Simulation summary

Al0.625Ga0.375As/AlAs0.875P0.125 on GaAs(001) by HSE06 with spin–orbit coupling → electron barrier from the first layer into the second -0.257 eV, hole barrier from the first layer into the second 0.276 eV, calculated first layer's gap 1.955 eV, calculated second layer's gap 1.974 eV
tetragonal BaTiO₃(100)/tetragonal Zn₃P₂(001) stack by r2SCAN+rVV10 → work of separation 0.95 J/m², shortest distance across 1.94 Å, interface dipole -2.32 eV
ML arsenene on a Re(0001) electrode by r2SCAN+rVV10 with HSE06 band edges (remark: this method failed a lab check: a barrier's change between two contacts, against spectra) → electron barrier 0.697 eV, hole barrier 1.407 eV
Tl on GaAs(001) by r2SCAN → interface energy 0.71 J/m²
AlₓGa₁₋ₓAs (x = 0.75)–Al₀.₆₂₅Ga₀.₃₇₅As₀.₅₆₂₅P₀.₄₃₇₅ heterointerface, coherently strained to (001)-oriented AlAs₀.₆₈₇₅P₀.₃₁₂₅ by HSE06 with spin–orbit coupling → electron barrier from the first layer into the second -0.065 eV, hole barrier from the first layer into the second 0.155 eV, calculated first layer's gap 1.882 eV, calculated second layer's gap 1.971 eV
crystalline V3Al on amorphous HfO2 with 7 O/nm² between them by r2SCAN (remark: a learned potential made the glass) → work function of the parted electrode 4.981 eV, unrelaxed work of separation 2.685 J/m²
Cl interstitial at the TiSi/Si interface with TiSi(010) ∥ Si(110), areal density 1.59 × 10¹⁴ cm⁻² by HSE06 (remark: another sort of site lies lower; the contact is strongly strained; this method puts another site lower; a lone dopant may differ; an idealized interface; the same calculation in r2SCAN failed its lab check) → energy relative to the main interface site (as an interstitial, in the interior of Si) 2.19 eV, energy relative to the main interface site (as an interstitial, in the interface) -0.11 eV, energy relative to the main interface site (in place of Si, in the first atomic layer of Si) -0.89 eV, energy relative to the main interface site (as an interstitial, in the interior of TiSi) 4.46 eV
VNi3 on CdTe(110) by r2SCAN → interface energy 1.21 J/m²
cubic LuS(100)/tetragonal TmOI(001) interface by r2SCAN+rVV10 with HSE06 band edges (remark: this method failed a lab check: a barrier's change between two metals on one substrate; 4f levels left out) → electron barrier 0.11 eV, hole barrier 3.91 eV
Cmcm YSi(010) on P-1 HfZrO4(110) [baddeleyite (110)] by r2SCAN+rVV10 with HSE06 band edges (remark: this method failed a lab check: a barrier's change between two metals on one substrate) → electron barrier 0.73 eV, hole barrier 4.64 eV
La₀.₅Y₀.₅Sc₀.₇₅In₀.₂₅O₃–La₀.₅Y₀.₅Al₀.₅Sc₀.₅O₃ heterointerface, coherently strained to (001)-oriented SrTiO₃ by a dielectric-dependent hybrid with spin–orbit coupling → hole barrier from the first layer into the second 0.212 eV, calculated first layer's gap 6.597 eV, calculated second layer's gap 6.673 eV
orthorhombic NiGe(001)/cubic Li₂Se(111) interface by r2SCAN+rVV10 with HSE06 band edges (remark: this method failed a lab check: a barrier's change between two metals on one substrate) → electron barrier 1.95 eV, hole barrier 1.72 eV
Ga₂AsP(110)/ScGa₂ interface by r2SCAN → interface energy 0.47 J/m²
orthorhombic InS(100)/TiO₂(101) [I4₁/amd] heterojunction by r2SCAN+rVV10 with HSE06 band edges → valence offset (film less substrate) 0.10 eV, conduction offset (film less substrate) -1.61 eV
ML MoTe₂ on a VS₂ electrode by r2SCAN+rVV10 with HSE06 band edges (remark: this method failed a lab check: a barrier's change between two contacts, against spectra) → electron barrier 1.312 eV, hole barrier 0.064 eV
P63/mmc NiAs(10-10) on R-3m Sr2NBr(10-14) by r2SCAN+rVV10 with HSE06 band edges (remark: this method failed a lab check: a barrier's change between two metals on one substrate) → electron barrier 1.89 eV, hole barrier 0.99 eV
monoclinic As₂Te₃(100)/tetragonal BaTiO₃(100) heterojunction by r2SCAN+rVV10 with HSE06 band edges → valence offset (film less substrate) 2.05 eV, conduction offset (film less substrate) -0.57 eV
cubic C(100)/rhombohedral CaSnF₆(112̄0) stack by r2SCAN+rVV10 → shortest distance across 1.40 Å
tetragonal ZnGeP₂(110)/tetragonal CuGaSe₂(110) heterojunction by HSE06 (remark: not checked against measurements) → valence offset (film less substrate) -0.08 eV, conduction offset (film less substrate) 0.42 eV
cubic NiAl(111)/rhombohedral Bi₂Te₃(0001) stack by r2SCAN+rVV10 (remark: this method failed a lab check: work of separation) → work of separation 1.20 J/m²
tetragonal Nb₃Si(100)/hexagonal Na₃Sb(101̄1) interface by r2SCAN+rVV10 with HSE06 band edges (remark: this method failed a lab check: a barrier's change between two metals on one substrate) → electron barrier -0.35 eV, hole barrier 1.24 eV
cubic AlSb(100)/cubic ZnTe(100) heterojunction, lattice match 2 by r2SCAN+rVV10 → valence offset (film less substrate) 0.03 eV
crystalline W₃Ir/a-HfO₂ stack, with 7 O/nm² at the interface by r2SCAN with HSE06 band edges (remark: a learned potential made the glass; doubtful) → hole barrier 3.107 eV
cubic Ag₂O(100)/cubic BaSe(100) stack by r2SCAN+rVV10 → work of separation 1.67 J/m², shortest distance across 2.50 Å, interface dipole 0.32 eV
crystalline Hf3AlC4 on amorphous ZrO2 with 2 O/nm² between them by r2SCAN with HSE06 band edges (remark: a learned potential made the glass; doubtful) → hole barrier 4.323 eV
orthorhombic KNbO₃(100)/tetragonal Cu₂ZnSnSe₄(100) heterojunction by r2SCAN+rVV10 with HSE06 band edges → valence offset (film less substrate) -2.71 eV, conduction offset (film less substrate) -0.19 eV
cubic Ho₂O₃(110)/InSe(0001) [P6₃/mmc] heterojunction by r2SCAN+rVV10 with HSE06 band edges (remark: 4f levels left out) → valence offset (film less substrate) -0.41 eV, conduction offset (film less substrate) 4.00 eV
Ir(111) on GaN(112̄0) by r2SCAN+rVV10 → spacing 2.14 Å
trigonal HfTe₂(0001)/cubic NaH(100) interface by r2SCAN+rVV10 with HSE06 band edges (remark: this method failed a lab check: a barrier's change between two metals on one substrate) → electron barrier 4.32 eV, hole barrier 0.58 eV
AlN(0001̄)/RhIn interface by r2SCAN with HSE06 band edges (remark: this method failed its lab check) → electron barrier 3.69 eV, hole barrier 1.92 eV
Ge₁₋ₓSnₓ (x = 0.03125)–GaAs heterointerface, coherently strained to (110)-oriented GaAs by HSE06 with spin–orbit coupling → hole barrier from the first layer into the second 0.652 eV, calculated first layer's gap 0.579 eV, calculated second layer's gap 1.304 eV
c-BN(110)/W₅Si₃ interface by r2SCAN → interface energy 3.90 J/m²